InB$_3$N$_4$ (P-6m2, #187) was studied in rev-vdW-DF2, where its DOS near E$_F$ (about ±0.2 eV) equals 0.080 states/eV per atom.

Within DFT (PBEsol), Mn$_2$P (P-62m, #189) (FM) is found to have a near-E$_F$ spin polarization of 40.05 % and a largest single-site spin moment (m$_{max}$) of 2.451 μB. In experiments on Mn2P (hexagonal, P-62m), the ordered moment is 0.02 μB (for Mn, 4.2 K, Mn I site).

Within MS2, SrMgBr4 (R-3m) (remark: doubtful: it includes the strain energy of another functional's geometry) is found to have a formation energy from the elements of -1.81 eV/atom.

Os$_3$LaSi$_2$ (P6/mmm, #191) was studied in PET-OMat-S (machine-learned potential), where its formation energy from the elements equals -0.41 eV/atom.